Calculated properties

Calculations on Cd$_2$MgZn$_3$S$_2$Se$_4$ (space group No. 1) with PET-MAD-S 1.6+D3(BJ) (machine-learned potential) yield a volume per atom of 24 Å^3/atom.
With DFT-PBEsol, we obtain for V$_2$MoO$_8$ (space group No. 35) (uniaxial strain ∥ [100]: +2%, transverse dimensions constant) (remark: without LO-TO splitting) a highest optical phonon frequency at Γ of 967 cm^-1.